First-principles data

When Al2C2NbZr3 [P3m1, trigonal] is calculated with PBEsol, the bulk modulus K is 144 GPa.
When AgTi [Fd-3m, cubic] is calculated with HSE12s, the calculated energy band gap is 0.0 eV.
When As4CdGe2Sr [P1, triclinic] is calculated with PET-OMat-S (machine-learned potential), the lowest optical-branch frequency at the BZ center (negative for an imaginary mode) is 30.75 cm-1.
We ran LMBJ on BeCd3Mg2Se6 [P3m1, trigonal] and found that its calculated lowest direct bandgap is 2.306 eV.
We ran PET-OMat-S (machine-learned potential) on CoMo7 [Im-3m, cubic] and found that its Hill shear modulus is 97.92 GPa, its Young's modulus (Voigt–Reuss–Hill average) is 257.9 GPa, its c11 is 354.2 GPa, its c12 is 175.0 GPa, its c44 is 103.9 GPa and its isotropic Poisson ratio (VRH) is 0.317.
We ran DD-r2SCANH on C4H12Al2B12Cl12 [P2_1/c, monoclinic] and found that its calculated energy band gap is 6.2 eV.
When NbO4Ti [I-4m2, tetragonal] (sheared by +4.5% between the [100] and [001] axes) is calculated with LDA, the electronic density of states near the Fermi level (within about 0.2 eV) is 0.667 states/eV per atom and the max. atomic spin moment ms is 0.000 Bohr magnetons.
When Ti6Y2N [P-3m1] is calculated with HSE03 (remark: doubtful: the average over energy may be far from the value at the Fermi level itself, and can even change the other way), the electronic density of states near the Fermi level (within about 0.2 eV) is 0.758 states/eV per atom.
When F6MnNi [R-3, rhombohedral] is calculated with vdW-DF2, the bulk modulus K is 41 GPa.
When As5Ga6P [Cm, monoclinic] ((010) plane strained biaxially by -3%, remaining dimensions unchanged) is calculated with HSE06@PBE, the calculated lowest direct bandgap is 1.692 eV.
When CsLaS2 [P6_3/mmc, hexagonal] is calculated with HSE06, the calculated energy band gap is 3.4 eV.
We ran r2SCAN on TiW2NiSi4 [Pm] (+2.4% uniaxial strain along [010]) and found that its distance from Ti to its farthest first-shell neighbor is 2.732 Å.
We ran r2SCAN on AlCd4GaPd2 [P-6m2, hexagonal] and found that its volume is 19 A^3/atom.
When Pd5AuCd2 [I4/mmm] is calculated with SevenNet-l3i5 (machine-learned potential), the Hill shear modulus is 37.75 GPa, the Young's modulus (Voigt–Reuss–Hill average) is 103.6 GPa, the c11 is 182.5 GPa, the c12 is 91.79 GPa, the c13 is 127.7 GPa and the c33 is 157.3 GPa.
We ran MS-PBEl on Ca2IrO6Pt [P-3m1, trigonal] (in the unit cell of Ba2IrPtO6) and found that its electronic density of states near the Fermi level (within about 0.2 eV) is 0.661 states/eV per atom, its spin polarization ratio near the Fermi energy is -68.84 % and its max. atomic spin moment ms is 0.499 Bohr magnetons.
We ran r2SCAN on Fr2LiNaSe2 [P-4m2, tetragonal] (uniaxial strain ε = -1.5% along [100]) and found that its strong-absorption onset (α = 10 μm⁻¹) is 3.573 eV, its R at 589 nm is 14.65 %, its refractive index at 589 nm is 2.240, its extinction coefficient at 589 nm is 0.000, its refractive index at 193 nm is 1.579 and its extinction coefficient at 193 nm is 1.273.